Simulation summary

crystal	symmetry	system	method	result
Li2MgSiC2	I-42d	-	r2SCAN meta-GGA	magnetic moment 0.00 μB per atom
PtAlO2	R-3m	-	DFT-LDA	G 125 GPa; modulus of elasticity 321 GPa
(111) Mg2Ta2Mo3N8 surface	Cmcm	-	r2SCAN meta-GGA	surface energy 2.43 J m-2
(101) TiSi2 surface	I4/mmm	-	r2SCAN meta-GGA	surface energy 1.30 J m-2
Li53N18H	P3m1	-	HSE06 hybrid DFT	volume per atom 8.3 Å^3/atom
Y2ThO4ClF	P-3m1	-	r2SCAN meta-GGA	bulk modulus K 59 GPa
Ir2Si	Pnma	-	r2SCAN meta-GGA	volume per atom 13.4 Å^3/atom
PdAs2	Pa-3	(100) surface, sites: 1	RPA, on RPBE's structures	O adsorption energy (RPA) 1.28 eV; CO adsorption energy (RPA) -0.15 eV; RPA relative adsorption energy Ead(O) − Ead(CO) 1.43 eV
(001) Ni5AlSiTe2 surface	I4mm	slab: large	RPBE	ΔE_COOH* (RPBE) -0.01 eV; ΔE_HCOO* (RPBE) -0.65 eV; DFT-RPBE adsorption energy of COOH relative to that of HCOO 0.64 eV
Mg2Ir5ZnB2	P4/mbm	(210) surface	r2SCAN meta-GGA	surface energy 2.12 J m-2
KGd2YO4I2	P4/mmm	-	r2SCAN+rVV10	D_calc 5.90 g cm⁻³; energy relative to the most stable decomposition products 96 meV/atom; cohesive energy 5.87 eV atom⁻¹
Na3ScF6	R-3	-	r2SCAN+rVV10	formation energy -3.54 eV atom⁻¹
NiPdTe	P4/nmm	-	r2SCAN+rVV10	magnetic moment 0.00 μB per atom
ε-Bi2O3	Pccn	-	HSE06 hybrid DFT	magnetic moment 0.00 μB per atom
Zr4Fe6RuAl	P-3m1	-	r2SCAN meta-GGA	D_calc 7.47 g cm⁻³; energy relative to the most stable decomposition products 50 meV/atom; cohesive energy 5.34 eV atom⁻¹; N(EF) 0.54 per eV per atom
Zr5CTe3	Pnma	-	r2SCAN, harmonic	lowest Γ-point optical phonon frequency (r2SCAN, negative if imaginary) 21 cm^-1; highest optical phonon frequency at the Gamma point calculated with r2SCAN without LO/TO splitting 622 cm^-1; ω_min at cell-doubling q-points (r2SCAN, negative if imaginary) 15 cm^-1; max. imag. phonon freq. (r2SCAN, listed as negative, 0 if none) 0 cm^-1; upper limit of the r2SCAN phonon spectrum 622 cm^-1; average phonon frequency ⟨ω⟩ calculated with r2SCAN 185 cm^-1